Simulation summary

1. cubic InTe (indium telluride) in No. 225, [111] axis strained uniaxially by +1.2%: r2SCAN density of states within about 0.2 eV of the Fermi level 0.483 states/eV per atom, mean Fermi velocity 9.416 10⁵ m/s, energy relative to the unstrained cell 0.588 meV/atom, uniaxial stress, positive in tension 0.513 GPa
2. monoclinic Zr2VS4Te2 in No. 8: BEEF-vdW density of states within about 0.2 eV of the Fermi level 0.473 states/eV per atom, spin polarisation near the Fermi level 79.40 %, largest spin moment on one atom 1.298 μB
3. tetragonal intermetallic LaZn3Al in No. 107, [110] axis strained uniaxially by +0.8%: PBEsol density of states within about 0.2 eV of the Fermi level 0.441 states/eV per atom, energy relative to the unstrained cell 0.322 meV/atom, uniaxial stress, positive in tension 0.753 GPa
4. monoclinic ScBN2 in No. 12, [100] axis strained uniaxially by -2%: PBEsol density of states within about 0.2 eV of the Fermi level 0.088 states/eV per atom, energy relative to the unstrained cell 4.202 meV/atom, uniaxial stress, positive in tension -7.589 GPa